## MgZn₃O₄ [#156], -0.8% [11̄00] uniaxial strain
PET-OMAD-S+D3(BJ) (machine-learned potential) results
volume: 11.6 Å³/atom

## LiNaClBr [#160], (0001)-plane biaxial strain: +3%
PBEsol results
static dielectric constant: 11.7

## PdNiGeSi [#6], under uniaxial strain of -3% in the [100] direction, other dimensions fixed
PBEsol results
computed band gap: 0.00 eV

## TlGaSeTe [#69], +2% [100] uniaxial strain
PBE results
electron effective mass: 0.48 m_e